Simulation summary

With derived from the RPA on formation and cohesion (on r2SCAN's orbitals), we obtain for TiCu4S4 (space group I-42m) a RPA-calculated energy of formation per atom of sulfur of -1.58 eV.

Calculations on SnBaS2 (space group P21/c) with derived from the RPA on formation and cohesion (on r2SCAN's orbitals) yield a RPA-calculated energy of formation per atom of sulfur of -3.06 eV.